CCSD(T)//ωB97X-D3(BJ) run on gas-phase dissociation Te(OH)(OiPr) → Te(OiPr) + OH (remark: not checked against measurements) finished: bond dissociation energy at 0 K = 2.91 eV
rev-vdW-DF2 run on the reaction CH3CH* → CH2CH* + H* on Ru(10-11) finished: C-H distance in the transition state (breaking bond) = 1.51 Å, magnitude of the transition state's imaginary frequency (rigid slab) = 861 cm-1, net Bader charge on the adsorbate in the transition state = -0.42 e, zero-point correction to the forward barrier = -0.11 eV
HSE06 on r²SCAN geometries run on ZnS (F-43m), slip by 1/2[1-10] on the (111) plane, shuffle-set slip, in-plane biaxial strain of +2% (positive = tensile) (remark: not checked against measurements) finished: unstable stacking fault energy (relaxed only along the normal) = 995 mJ/m²
HSE06-D3(BJ)//r²SCAN+rVV10 run on methylated amorphous SiO2 with 2.8 Si-CH3/nm² and 1.4 OH/nm² (model of SiOCH), reaction Ru(dmbd)(CO)3 → Ru(dmbd)(CO)2* + CO (Ru(dmbd)(CO)3 = tricarbonyl(2,3-dimethylbutadiene)ruthenium) at a full inhibitor layer of acetic acid (bound by AcOH + OH* → C2H3O2* + H2O; 0.7 per nm²), 1.45 nm² supercell (remark: not checked against measurements; an unconfirmed saddle; one patch of a glass that a learned potential made; the slab may have a lower form) finished: transition-state energy (relative to the separated reactants) = 1.04 eV, activation barrier (from the adsorbed state) = 1.72 eV, shift of the transition-state energy by the inhibitor (inhibited less uninhibited surface, each at its best site) = 0.09 eV
PBE0-D3(BJ)//ωB97X-D3(BJ) run on reactant complex of the gas-phase protolysis MoO2Br2 + CH3CH(CH3)OH → MoO2(CH3CH(CH3)O)Br + HBr, singlet state (remark: not checked against measurements) finished: enthalpy at 298 K relative to the separated reactants = -46.9 kJ/mol
r²SCAN+rVV10 run on polar o-phase (Pca21) Hf0.5Zr0.5O2 (100) film with 6 layers of metal ions and vacuum on both sides, [001] polar axis, layer-by-layer Hf/Zr ordering, biaxial strain ε = -1.5%, adsorbate-free (remark: this method missed its lab check) finished: change from the bulk in the spacing between cation layers 1 and 2 (counted from the polarization's positive face) = 1.3 %, change from the bulk in the spacing between cation layers 2 and 3 (counted from the polarization's positive face) = 0.8 %, change from the bulk in the spacing between cation layers 3 and 4 (counted from the polarization's positive face) = 0.5 %, change from the bulk in the spacing between cation layers 4 and 5 (counted from the polarization's positive face) = 0.8 %, change from the bulk in the spacing between cation layers 5 and 6 (counted from the polarization's positive face) = 1.7 %
r²SCAN+rVV10 run on shorted metal-ferroelectric-metal structure of Pca2_1 Hf0.5Zr0.5O2(001) with W(110) as top and bottom electrodes, 8 cation planes thick, ordered alloy, bcc W strained to fit the film, abrupt single-domain model, polarization counted from cubic fluorite, with 1/2 O removed and 1/2 F added for each outermost cation at its top interface, at the top electrode (remark: this method missed its lab check; includes any change in the interface's bonding) finished: change in the electron barrier on polarization switching (pointing away from the electrode minus toward it) = -0.37 eV, change in the electron barrier on polarization switching (pointing away from the electrode minus toward it, scaled to a thick film) = -0.34 eV, effective screening length = -0.027 Å
ωB97M-V//ωB97X-D3(BJ) run on Cl loss from HfHCl⁺ to give HfH⁺ in the gas phase (remark: not checked against measurements; spin-contaminated) finished: dissociation energy at 0 K = 4.69 eV
HSE06 run on interstitial H near the interface of HfO2/SiO2 on Si0.75Ge0.25(001) strained to Si, 0.5 Å into the Si0.75Ge0.25 from interface 4, the lower (001) face of Si0.75Ge0.25 against SiO2, bonded to 1 Si at charge +1, bonded to 1 Si at charge -1 (remark: one site in one model; shallow levels aren't counted) finished: stable charge with the Fermi level at the VBM of Si0.75Ge0.25 = 1 e, stable charge with the Fermi level at the CBM of Si0.75Ge0.25 = -1 e
RPBE//rev-vdW-DF2 run on NH2-covered Al-terminated θ-CuAl2(001), surface cell area 1.46 nm² (remark: not checked against measurements; the surface itself rearranges) finished: mean formation energy per adsorbate (8.2 per nm², against NH3(g) and H2(g)) = -0.48 eV, mean formation energy per adsorbate (10.9 per nm², against NH3(g) and H2(g)) = -0.36 eV
rev-vdW-DF2 run on reaction Hacac* → acac* + H* on Si-terminated MnP-type RhSi(011) (axes b < a < c), Hacac: acetylacetone (enol), acac: acetylacetonate (remark: not checked against measurements) finished: reaction energy (each species adsorbed separately) = -0.51 eV
r²SCAN+rVV10 run on Ta-on-Li substitutional defect at the 180° ferroelectric domain wall parallel to (11-20) in R3c LiNbO3, Y-wall, charge state +4, defect site (0.25, 0.25, 0.25) in rhombohedral coordinates of the non-polar reference structure, 82 Å² wall area per defect finished: shortest bond of Ta (at its best place at the wall) = 1.91 Å, Bader charge of Ta (at its best place at the wall) = 3.00 e, shortest bond of Ta (in its preferred domain) = 1.91 Å, Bader charge of Ta (in its preferred domain) = 3.00 e
B3LYP-D4/C-PCM run on the first intermediate in the aqueous cleavage of the Si-N bond of Si(NH2)2-NH in the ring Si(NH2)2NH(SiH2NH)2 (a cluster model of silicon nitride) by water (helped by H3PO4), 3 further explicit waters, etchant at 1 mol/L, associative path; at this point: adduct finished: Si-N distance (bond to the leaving group) = 1.722 Å, Si-O distance (new bond) = 1.988 Å, angle between the new bond and the bond to the leaving group = 89 degrees
r²SCAN+rVV10 run on polar orthorhombic (Pca21) Hf0.5Zr0.5O2 with Sc on 12.5% of the cation sites and Ta on 12.5% of the cation sites, stress-free, one quasi-random Hf12Zr12Sc4Ta4O64 cell, uniform polarization reversal with oxygen crossing the cation planes, through Pbcm (remark: not checked against measurements) finished: switching barrier = 141.1 meV per formula unit, energy of the reversed state relative to the start, with the dopants left in place = 0.6 meV per formula unit, spontaneous polarization (half the charge switched along c) = 67.9 μC/cm²
ωB97M-V//ωB97X-D3(BJ) run on Cl⁻ + SiHF2⁺ ion-pair channel of gas-phase SiHF2Cl under electron impact (remark: not checked against measurements) finished: thermochemical threshold energy at 0 K = 9.75 eV
harmonic transition-state theory on RPBE//rev-vdW-DF2 run on reaction Ni(CO)4* → Ni(CO)3* + CO* on Al/Ni-terminated NiAl(110) precovered with 5.3 CH3 per nm², surface cell area 0.94 nm² (remark: counts from the reactant's rearranged layer; the top may be too high, as its layer is in a higher form than the reactant's; any barrier to entering the layer is left out; may be too fast, as any rise to the separated fragments isn't counted) finished: log10 of the reaction probability per collision from the gas (300 °C, if the layer doesn't block it) = -19.5
PBEsol ΔSCF on r²SCAN+rVV10 geometries run on bixbyite (Ia-3) Y2O3 with a hydroxylated (111) face carrying bridging OH at an areal density of 3.1 nm⁻², C atom (in C2H5S; bonded to 2 H, C and S) of the adsorbed product of the step OH* + EtSH → SEt* + H2O, surface coverage 0.52 nm⁻² (remark: its lab check passed, but had no case like this; the product may have lower forms) finished: core-level C 1s binding energy (from the vacuum level of the adsorbate-free surface, calibrated to one measured line) = 289.66 eV
harmonic transition-state theory on RPBE//rev-vdW-DF2 run on reaction cyclo[CH(SiI)CHCHCHCH]* → cyclo[CH(Si)CHCHCHCH]* + I* on Si-terminated TiSi(210) (axes b < c < a) finished: log10 of the forward rate constant in s⁻¹ (200 °C) = -0.1, log10 of the forward rate constant in s⁻¹ (300 °C) = 1.9, log10 of the forward rate constant in s⁻¹ (400 °C) = 3.4, log10 of the backward rate constant in s⁻¹ (300 °C, per site at unit coverages) = 3.7
transition-state theory on rev-vdW-DF2//r²SCAN+rVV10 run on amorphous Si3N4 with 4.3 NH2 and 4.3 NH per nm², reaction [C6H4N3]* + Mo(CO)6 → [C6H4N3]Mo(CO)5* + CO at a full inhibitor layer of benzotriazole (bound by benzotriazole + NH2* → C6H4N3* + NH3; 3.4 per nm²), less one molecule per cell,, 1.16 nm² cell, gas at 10 Pa (remark: not checked against measurements; an unconfirmed saddle; its edge-sharing tetrahedra may be unusually reactive; one patch of a glass that a learned potential made; the separated products may be too high; the slab has a lower form; with estimated vibrations) finished: log10 of the net rate per site in s⁻¹, ignoring competing reactions (150 °C) = -10.8, log10 of the net rate per site in s⁻¹, ignoring competing reactions (250 °C) = -8.7, log10 of the net rate per site in s⁻¹, ignoring competing reactions (350 °C) = -7.3
r²SCAN+rVV10 run on clean W(110), bis(ethylcyclopentadienyl)ruthenium adsorbed on a full inhibitor layer of (dimethylamino)trimethylsilane (bound by SiMe3(NMe2) → SiC5H14N* + ½ H2; 2.0 per nm²), less one molecule per cell,, 1.48 nm² supercell finished: shortest distance from the molecule's C to the surface's W = 2.31 Å, height of the precursor's Ru above the undisturbed layer's top heavy atom = -0.6 Å, net Bader charge of the adsorbed molecule = -0.56 e
r²SCAN + Boltzmann transport with a constant relaxation time run on delafossite CoPtO2, r2SCAN-relaxed structure (remark: this method missed its lab check on Hall coefficients for a constant mean free path; the mean Hall coefficient's sign depends on the scattering that is assumed; may not be converged; so anisotropic that a polycrystal's value can lie far from the mean; numerically unsure, as it hardly conducts in one direction) finished: ordinary weak-field Hall coefficient at 295 K (negative if electron-like) (field along a) = -0.214 ×10⁻¹⁰ m³/C, ordinary weak-field Hall coefficient at 295 K (negative if electron-like) (field along c) = -3.04 ×10⁻¹⁰ m³/C, ordinary weak-field Hall coefficient at 295 K (negative if electron-like) (averaged over directions) = -1.16 ×10⁻¹⁰ m³/C
optB88-vdW//rev-vdW-DF2 run on CH2CHCHCO on Rh(111) (remark: the same calculation in rev-vdW-DF2 missed its lab check on binding energies) finished: harmonic free energy of adsorption at 10 Pa (200 °C) = -1.37 eV, harmonic free energy of adsorption at 10 Pa (300 °C) = -1.06 eV, harmonic free energy of adsorption at 10 Pa (400 °C) = -0.75 eV
HSE06 on r²SCAN geometries run on amorphous InGaZnO4 generated with a cooling rate of 270 K/ps, In atom (neighbours O at 2.04, 2.11, 2.15, 2.16 and 2.21 Å; nearest metal In at 3.13 Å; 2.56 Å from the defect) at an O vacancy (charge +1; the missing O was bonded to 2 In and 1 Ga; nearest metals Ga at 2.0 Å, In at 2.3 Å, In at 2.6 Å, Zn at 2.8 Å and In at 3.1 Å) (remark: a learned potential made the glass; this form is never the stable one in HSE06) finished: net s spin on the atom (in its PAW sphere) = 0.005 electrons, net p spin on the atom (in its PAW sphere) = 0.003 electrons, net d spin on the atom (in its PAW sphere) = 0.002 electrons
r²SCAN with a full core hole run on amorphous indium gallium zinc oxide with an atomic ratio of In:Ga:Zn = 2:2:1, O atom (neighbours Ga at 1.92 Å (which has 5 O), In at 2.05 Å (5 O), In at 2.12 Å (6 O)), melt-quench model no. 4, without defects, 1 eV smearing, energy calibration from the experimental ZnO peak position (remark: such values missed their lab check; a learned potential made the glass) finished: onset of the O K-edge absorption (where the cross-section reaches 0.25 Mb) = 531.52 eV, centroid of the O K-edge absorption (over 528 to 548 eV) = 538.64 eV, peak energy of the O K-edge absorption (1st of 4 peaks) = 533.9 eV, peak energy of the O K-edge absorption (2nd of 4 peaks) = 539.9 eV, peak energy of the O K-edge absorption (3rd of 4 peaks) = 541.5 eV, peak energy of the O K-edge absorption (4th of 4 peaks) = 546.0 eV